Calculated properties

bare (110) face of molybdenum, reaction [C5H7O2]* + Mo(CO)6 → [C5H7O2]Mo(CO)5* + CO at a full inhibitor layer of acetylacetone (enol) (bound by Hacac → C5H7O2* + ½ H2; 3.3 per nm²), 1.54 nm² periodic slab, gas held at 10 Pa by transition-state theory on rev-vdW-DF2//r2SCAN+rVV10 (remark: not checked against measurements; an unconfirmed saddle; with estimated vibrations) -> Arrhenius Ea of the reaction from the adsorbed state at 250 °C 2.12 eV, log10 of the rate constant from the adsorbed state in s⁻¹ at 250 °C -11.4, log10 of the back-reaction rate constant in s⁻¹ at 250 °C 6.3, log10 of the reaction probability per surface collision at 250 °C -25.3
bare (0001) face of ruthenium, reaction Ru(chd)(CO)3 → Ru(chd)(CO)2* + CO* (Ru(chd)(CO)3 = tricarbonyl(1,3-cyclohexadiene)ruthenium) at a full inhibitor layer of ethanol (bound by EtOH → C2H5O* + ½ H2; 5.7 per nm²), 1.57 nm² periodic slab, gas held at 10 Pa by transition-state theory on optB88-vdW//r2SCAN+rVV10 (remark: not checked against measurements; from a constrained structure, not a true saddle; the inhibitors move aside, over an unknown barrier; the top may be a constrained point on the way into the layer; with estimated vibrations) -> Arrhenius Ea of the reaction from the adsorbed state at 250 °C 0.90 eV, log10 of the rate constant from the adsorbed state in s⁻¹ at 250 °C 3.4, log10 of the reaction probability per surface collision at 250 °C -9.9
amorphous HfO2 film surface with an areal OH density of 6.7/nm², reaction [C6H5N]H* + Hf(NMe2)4 → [C6H5N]Hf(NMe2)3* + HNMe2 (Hf(NMe2)4 = tetrakis(dimethylamido)hafnium) at a full inhibitor layer of aniline (bound by aniline + OH* → C6H6N* + H2O; 4.2 per nm²), 1.19 nm² periodic slab, gas held at 10 Pa by transition-state theory on HSE06-D3(BJ)//r2SCAN+rVV10 (remark: not checked against measurements; a higher saddle may lie on the way; an unconfirmed saddle; one patch of a glass that a learned potential made; with estimated vibrations) -> Arrhenius Ea of the reaction from the adsorbed state at 250 °C 1.89 eV, log10 of the rate constant from the adsorbed state in s⁻¹ at 250 °C -9.2, log10 of the reaction probability per surface collision at 250 °C -21.7
H/Si(100)-(2×1) at one H per dimer atom, reaction Ru(tmm)(CO)3 → Ru(tmm)(CO)2* + CO (Ru(tmm)(CO)3 = tricarbonyl(trimethylenemethane)ruthenium), 1.18 nm² periodic slab, gas held at 10 Pa by transition-state theory on optB88-vdW//r2SCAN+rVV10 (remark: r2SCAN+rVV10 missed its lab check on sticking probabilities; with estimated vibrations) -> Arrhenius Ea of the reaction from the adsorbed state at 250 °C 1.57 eV, log10 of the rate constant from the adsorbed state in s⁻¹ at 250 °C -1.3, log10 of the back-reaction rate constant in s⁻¹ at 250 °C 4.2, log10 of the reaction probability per surface collision at 250 °C -14.3
bare W(110), reaction HfCp(NMe2)3 → C11H22HfN3* + H* (by C-H scission; HfCp(NMe2)3 = (cyclopentadienyl)tris(dimethylamido)hafnium) at a full inhibitor layer of N,N-dimethylaniline (bound by PhNMe2 → C8H10N* + ½ H2; 2.0 per nm²), less one molecule per cell,, 1.48 nm² cell, gas at 10 Pa by transition-state theory on rev-vdW-DF2//r2SCAN+rVV10 (remark: not checked against measurements; with estimated vibrations) -> Arrhenius Ea of the reaction from the adsorbed state at 250 °C 0.55 eV, log10 of the rate constant from the adsorbed state in s⁻¹ at 250 °C 7.8, log10 of the back-reaction rate constant in s⁻¹ at 250 °C 2.0, log10 of the reaction probability per surface collision at 250 °C 0.0
bare (111) face of copper, reaction AlMe2(OiPr) → C5H12AlO* + H* (by C-H scission; AlMe2(OiPr) = isopropoxodimethylaluminium), 0.88 nm² periodic slab, gas held at 10 Pa by transition-state theory on optB88-vdW//r2SCAN+rVV10 (remark: r2SCAN+rVV10 missed its lab check on sticking probabilities) -> Arrhenius Ea of the reaction from the adsorbed state at 250 °C 0.71 eV, log10 of the rate constant from the adsorbed state in s⁻¹ at 250 °C 6.0, log10 of the back-reaction rate constant in s⁻¹ at 250 °C 10.6, log10 of the reaction probability per surface collision at 250 °C -0.6
pristine (100) surface of TiN, reaction [C4H4N]* + Ru(tmm)(CO)3 → [C4H4N]Ru(tmm)(CO)2* + CO (Ru(tmm)(CO)3 = tricarbonyl(trimethylenemethane)ruthenium) at a full inhibitor layer of pyrrole (bound by pyrrole → C4H4N* + ½ H2; 3.9 per nm²), 1.78 nm² periodic slab, gas held at 10 Pa by transition-state theory on r2SCAN+rVV10 (remark: not checked against measurements; a higher saddle may lie on the way; from a constrained structure, not a true saddle; with estimated vibrations) -> Arrhenius Ea of the reaction from the adsorbed state at 250 °C 2.60 eV, base-10 logarithm of the Arrhenius A factor for reaction from the adsorbed precursor state in s⁻¹ at 250 °C 13.1, log10 of the rate constant from the adsorbed state in s⁻¹ at 250 °C -12.0, log10 of the reaction probability per surface collision at 250 °C -21.2
amorphous Al2O3 film surface with an areal OH density of 7.2/nm², reaction [C6H6N]* + WCl5 → Cl* + [C6H6N]WCl4 at a full inhibitor layer of aniline (bound by aniline + OH* → C6H6N* + H2O; 4.5 per nm²), less one molecule per cell,, 1.11 nm² periodic slab, gas held at 10 Pa by transition-state theory on HSE06-D3(BJ)//r2SCAN+rVV10 (remark: not checked against measurements; its electronic state is in doubt; one patch of a glass that a learned potential made; the slab has a lower form; with estimated vibrations) -> Arrhenius Ea of the reaction from the adsorbed state at 400 °C 0.63 eV, log10 of the rate constant from the adsorbed state in s⁻¹ at 400 °C 6.1, log10 of the reaction probability per surface collision at 400 °C -5.6
amorphous SiO2 film surface with an areal OH density of 4.1/nm², reaction O-H* + MoOCl4 → O-MoOCl3* + HCl at a full inhibitor layer of acetic acid (bound by AcOH + OH* → C2H3O2* + H2O; 3.4 per nm²), less one molecule per cell,, 1.45 nm² periodic slab, gas held at 10 Pa by transition-state theory on optB88-vdW//r2SCAN+rVV10 (remark: not checked against measurements; one patch of a glass that a learned potential made; the slab has a lower form; with estimated vibrations) -> Arrhenius Ea of the reaction from the adsorbed state at 400 °C 1.07 eV, log10 of the rate constant from the adsorbed state in s⁻¹ at 400 °C 5.2, log10 of the back-reaction rate constant in s⁻¹ at 400 °C 6.9, log10 of the reaction probability per surface collision at 400 °C -4.8
amorphous TiO2 film surface with an areal OH density of 4.1/nm², reaction Ru(dmbd)(CO)3 → Ru(dmbd)(CO)2* + CO (Ru(dmbd)(CO)3 = tricarbonyl(2,3-dimethylbutadiene)ruthenium), 1.46 nm² periodic slab, gas held at 10 Pa by transition-state theory on HSE06-D3(BJ)//r2SCAN+rVV10 (remark: r2SCAN+rVV10 missed its lab check on sticking probabilities; one patch of a glass that a learned potential made; with estimated vibrations) -> Arrhenius Ea of the reaction from the adsorbed state at 250 °C 1.85 eV, log10 of the rate constant from the adsorbed state in s⁻¹ at 250 °C -4.6, log10 of the back-reaction rate constant in s⁻¹ at 250 °C 7.6, log10 of the reaction probability per surface collision at 250 °C -12.3
amorphous-like RuO2 layer on Ru(0001) with 3.8 surface OH per nm² (modelling Ru's native oxide), reaction O-H* + Hf(NMe2)4 → O-Hf(NMe2)3* + HNMe2 (Hf(NMe2)4 = tetrakis(dimethylamido)hafnium) at a full inhibitor layer of (dimethylamino)trimethylsilane (bound by SiMe3(NMe2) + H* → SiC3H9* + C2H7N; 2.5 per nm²), less one molecule per cell,, 1.57 nm² periodic slab, gas held at 10 Pa by transition-state theory on rev-vdW-DF2//r2SCAN+rVV10 (remark: not checked against measurements; from a constrained structure, not a true saddle; its electronic state is in doubt; one patch of a glass that a learned potential made; the top may be a constrained point on the way into the layer; with estimated vibrations) -> Arrhenius Ea of the reaction from the adsorbed state at 250 °C 0.59 eV, log10 of the rate constant from the adsorbed state in s⁻¹ at 250 °C 6.3, log10 of the back-reaction rate constant in s⁻¹ at 250 °C -3.3, log10 of the reaction probability per surface collision at 250 °C -5.7
hydroxyl-covered wurtzite ZnO(0001) (bridging OH coverage 5.6 nm⁻²), reaction SiMe3(NMe2) → SiMe3* + NMe2* (SiMe3(NMe2) = (dimethylamino)trimethylsilane), 1.08 nm² periodic slab, gas held at 10 Pa by transition-state theory on rev-vdW-DF2//r2SCAN+rVV10 (remark: this method missed its lab check on sticking probabilities; includes a rearrangement of the surface; the polar slab has an unscreened field; the saddle may be that of another motion) -> Arrhenius Ea of the reaction from the adsorbed state at 250 °C 0.46 eV, log10 of the rate constant from the adsorbed state in s⁻¹ at 250 °C 7.2, log10 of forward reaction events per site per second at 250 °C, disregarding the reverse reaction -2.6